Simulation summary

1. LaAuZnGe2 [I-4m2]: r2SCAN volume-normalised absorption cross-section of a small spherical particle in water over 400–700 nm 12 μm²/μm³, volume-normalised absorption cross-section of a small spherical particle in water over 700–1350 nm 5.2 μm²/μm³
2. Zr4CuInC2 [P-6m2]: r2SCAN volume-normalised absorption cross-section of a small spherical particle in water over 400–700 nm 14 μm²/μm³, volume-normalised absorption cross-section of a small spherical particle in water over 700–1350 nm 6.6 μm²/μm³
3. Sr2Au4ZnAl3 [P-4m2]: r2SCAN volume-normalised absorption cross-section of a small spherical particle in water over 400–700 nm 23 μm²/μm³, volume-normalised absorption cross-section of a small spherical particle in water over 700–1350 nm 4.1 μm²/μm³
4. Hf2Be17 [P63/mmc]: r2SCAN volume-normalised absorption cross-section of a small spherical particle in water over 400–700 nm 14 μm²/μm³, volume-normalised absorption cross-section of a small spherical particle in water over 700–1350 nm 5.5 μm²/μm³
5. Ca1 Ge1 In2 [P4/mmm]: r2SCAN volume-normalised absorption cross-section of a small spherical particle in water over 400–700 nm 11 μm²/μm³, volume-normalised absorption cross-section of a small spherical particle in water over 700–1350 nm 2.7 μm²/μm³
6. Al1 Ga5 Sc2 [Pbam]: r2SCAN volume-normalised absorption cross-section of a small spherical particle in water over 400–700 nm 9.0 μm²/μm³, volume-normalised absorption cross-section of a small spherical particle in water over 700–1350 nm 4.2 μm²/μm³
7. Ca2 Ga4 Y1 [Immm]: r2SCAN volume-normalised absorption cross-section of a small spherical particle in water over 400–700 nm 19 μm²/μm³, volume-normalised absorption cross-section of a small spherical particle in water over 700–1350 nm 6.8 μm²/μm³
8. Ag4Zn3Al [I4/mmm]: r2SCAN volume-normalised absorption cross-section of a small spherical particle in water over 400–700 nm 15 μm²/μm³, volume-normalised absorption cross-section of a small spherical particle in water over 700–1350 nm 3.0 μm²/μm³
9. Hf5Si3 [P63/mcm]: r2SCAN volume-normalised absorption cross-section of a small spherical particle in water over 400–700 nm 13 μm²/μm³, volume-normalised absorption cross-section of a small spherical particle in water over 700–1350 nm 5.0 μm²/μm³
10. RuI2Cl [Amm2]: r²SCAN+rVV10 volume-normalised absorption cross-section of a small spherical particle in water over 400–700 nm 13 μm²/μm³, volume-normalised absorption cross-section of a small spherical particle in water over 700–1350 nm 1.8 μm²/μm³
11. Pd5 Sb3 Sr1 [Cmcm]: r2SCAN volume-normalised absorption cross-section of a small spherical particle in water over 400–700 nm 27 μm²/μm³, volume-normalised absorption cross-section of a small spherical particle in water over 700–1350 nm 5.6 μm²/μm³
12. Ir2 Ni1 Si2 Y1 [Imma]: r2SCAN volume-normalised absorption cross-section of a small spherical particle in water over 400–700 nm 14 μm²/μm³, volume-normalised absorption cross-section of a small spherical particle in water over 700–1350 nm 5.2 μm²/μm³
13. Pt7 Sc1 Si2 [I4/mmm]: r2SCAN volume-normalised absorption cross-section of a small spherical particle in water over 400–700 nm 11 μm²/μm³, volume-normalised absorption cross-section of a small spherical particle in water over 700–1350 nm 5.0 μm²/μm³
14. As1 Ni6 Te2 [I4mm]: r2SCAN volume-normalised absorption cross-section of a small spherical particle in water over 400–700 nm 22 μm²/μm³, volume-normalised absorption cross-section of a small spherical particle in water over 700–1350 nm 5.5 μm²/μm³
15. Ga1 Ge1 Sb1 [R-3m]: r²SCAN+rVV10 volume-normalised absorption cross-section of a small spherical particle in water over 400–700 nm 5.5 μm²/μm³, volume-normalised absorption cross-section of a small spherical particle in water over 700–1350 nm 1.1 μm²/μm³
16. ZrPd2Au6 [C2/m]: r2SCAN volume-normalised absorption cross-section of a small spherical particle in water over 400–700 nm 13 μm²/μm³, volume-normalised absorption cross-section of a small spherical particle in water over 700–1350 nm 5.2 μm²/μm³
17. tricopper phosphide [P-3m1]: r2SCAN volume-normalised absorption cross-section of a small spherical particle in water over 400–700 nm 14 μm²/μm³, volume-normalised absorption cross-section of a small spherical particle in water over 700–1350 nm 2.9 μm²/μm³
18. HoZnIn [P63/mmc]: r2SCAN volume-normalised absorption cross-section of a small spherical particle in water over 400–700 nm 17 μm²/μm³, volume-normalised absorption cross-section of a small spherical particle in water over 700–1350 nm 6.5 μm²/μm³
19. Cu5 Mg2 Zn1 [P4/mmm]: r2SCAN volume-normalised absorption cross-section of a small spherical particle in water over 400–700 nm 27 μm²/μm³, volume-normalised absorption cross-section of a small spherical particle in water over 700–1350 nm 0.59 μm²/μm³
20. Cu1 La2 Pd3 [Pmm2]: r2SCAN volume-normalised absorption cross-section of a small spherical particle in water over 400–700 nm 14 μm²/μm³, volume-normalised absorption cross-section of a small spherical particle in water over 700–1350 nm 7.2 μm²/μm³
21. Sc4Pd5Cu [P4/mmm]: r2SCAN volume-normalised absorption cross-section of a small spherical particle in water over 400–700 nm 26 μm²/μm³, volume-normalised absorption cross-section of a small spherical particle in water over 700–1350 nm 7.9 μm²/μm³
22. TaAuZn [P4/nmm]: r2SCAN volume-normalised absorption cross-section of a small spherical particle in water over 400–700 nm 13 μm²/μm³, volume-normalised absorption cross-section of a small spherical particle in water over 700–1350 nm 5.0 μm²/μm³
23. β-zirconium [Im-3m]: r2SCAN volume-normalised absorption cross-section of a small spherical particle in water over 400–700 nm 22 μm²/μm³, volume-normalised absorption cross-section of a small spherical particle in water over 700–1350 nm 3.9 μm²/μm³
24. Cu1 Sn4 Y2 [Amm2]: r2SCAN volume-normalised absorption cross-section of a small spherical particle in water over 400–700 nm 13 μm²/μm³, volume-normalised absorption cross-section of a small spherical particle in water over 700–1350 nm 4.6 μm²/μm³
25. Cu1 In7 La2 [P4mm]: r2SCAN volume-normalised absorption cross-section of a small spherical particle in water over 400–700 nm 12 μm²/μm³, volume-normalised absorption cross-section of a small spherical particle in water over 700–1350 nm 4.1 μm²/μm³
26. Ag2 Pd1 Sc3 [P4/mmm]: r2SCAN volume-normalised absorption cross-section of a small spherical particle in water over 400–700 nm 29 μm²/μm³, volume-normalised absorption cross-section of a small spherical particle in water over 700–1350 nm 9.3 μm²/μm³
27. A15 W3Si: r2SCAN volume-normalised absorption cross-section of a small spherical particle in water over 400–700 nm 8.2 μm²/μm³, volume-normalised absorption cross-section of a small spherical particle in water over 700–1350 nm 5.6 μm²/μm³
28. Ir1 Pt5 Zn6 [P2/m]: r2SCAN volume-normalised absorption cross-section of a small spherical particle in water over 400–700 nm 20 μm²/μm³, volume-normalised absorption cross-section of a small spherical particle in water over 700–1350 nm 5.5 μm²/μm³
29. Pt1 Rh2 Sb1 [P4/mmm]: r2SCAN volume-normalised absorption cross-section of a small spherical particle in water over 400–700 nm 8.3 μm²/μm³, volume-normalised absorption cross-section of a small spherical particle in water over 700–1350 nm 2.0 μm²/μm³
30. Zr2TeSe2 [C2/c]: r2SCAN volume-normalised absorption cross-section of a small spherical particle in water over 400–700 nm 14 μm²/μm³, volume-normalised absorption cross-section of a small spherical particle in water over 700–1350 nm 12 μm²/μm³
31. Mg2 Ni3 Si1 [P6_3/mmc]: r2SCAN volume-normalised absorption cross-section of a small spherical particle in water over 400–700 nm 20 μm²/μm³, volume-normalised absorption cross-section of a small spherical particle in water over 700–1350 nm 4.6 μm²/μm³
32. Al4 Au3 Ca2 Sn1 [P-4m2]: r2SCAN volume-normalised absorption cross-section of a small spherical particle in water over 400–700 nm 18 μm²/μm³, volume-normalised absorption cross-section of a small spherical particle in water over 700–1350 nm 6.5 μm²/μm³